ZnO(10-10) (wurtzite, clean surface), Br atom (bonded to 2 Zn of the surface) of reacted HBr (split into Br (on Zn) and H (on O)), adsorbed at a surface density of 0.75 × 10¹⁴ per cm² by r2SCAN on r2SCAN+rVV10 geometries (remark: other products may be lower) => ground-state Bader charge of Br -0.55 e, final-state partial charge on Br from Bader analysis, including the charge of the core hole 0.11 e, ΔN_Bader of the adsorbate (core-hole state minus ground state, overestimates charge transfer) 0.33
gallium zinc oxide (amorphous, 5 Ga per 1 Zn), Ga atom (with a share of the trapped electrons; neighbours O at 1.87, 1.87 and 1.91 Å; nearest metal Ga at 2.41 Å; 1.45 Å from the defect) at an O vacancy (charge 0; the missing O was bonded to 2 Ga and 1 Zn; nearest metals Ga at 1.4 Å, Ga at 1.6 Å, Zn at 2.3 Å, Ga at 2.8 Å and Ga at 3.2 Å) by DFT-r2SCAN (remark: a learned potential made the glass) => additional s electron count in the atom's sphere compared with its defect-free value 0.08